DFT results

When the band of the skeletal bend at N bonded to two C and two Ru (mixed with the antisymmetric Ru-N stretch of N bonded to two C and two Ru; the lower in wavenumber of 2 such; one mode per cell) at the reacting site after the step SiMe3(NMe2) → SiMe3* + NMe2* on p(2×2)-O on Ru(0001) at a quarter monolayer in hcp hollows (slab model with a cell area of 1.0 nm²) is calculated with r²SCAN+rVV10 (remark: the product may have lower forms), the relative weight of the specified vibration in the band is 42 %.
When the band of the Al-O stretch of OH bonded to two Al (5 modes per cell) at the reacting site before the step O-H* + O-HfCl3* → (O)2HfCl2* + HCl (earlier: HfCl4 binds at O-H and loses Cl as HCl) on hydroxylated α-Al2O3(0001) (15.3 bridging OH/nm²) (slab model with a cell area of 1.4 nm²) is calculated with r²SCAN+rVV10 (remark: less sure, as it couples to atoms that were held), the relative weight of the specified vibration in the band is 73 %.
We ran r²SCAN+rVV10 on the band of the bend of OH bonded to two Hf (mixed with the rock of CH3 bonded to Si; the lower in wavenumber of 2 such; one mode per cell) at the reacting site after the step N-H* + SiMe3(NMe2) → N-SiMe3* + HNMe2 on aminated monoclinic-phase HfO2(001) surface with 3.8 nm⁻² bridging NH2 plus 3.8 nm⁻² bridging OH (slab model with a cell area of 1.1 nm²) (remark: the product may have lower forms) and found that its relative weight of the specified vibration in the band is 45 %.
When the band of the wag of NH2 bonded to Hf and Si (one mode per cell) at the reacting site after the step N-Hf(NH2)(NMe2)2* + NH3 → N-Hf(NH2)2(NMe2)* + HNMe2 (earlier: Hf(NMe2)4 binds at N-H and loses NMe2 as HNMe2, then NH3 replaces the grafted group's NMe2 with NH2, releasing HNMe2) on β-Si3N4(0001) with 6.0 NH2 and 6.0 NH per nm² (1.5 nm² cell) is calculated with r²SCAN+rVV10 (remark: the product may have lower forms), the relative weight of the specified vibration in the band is 70 %.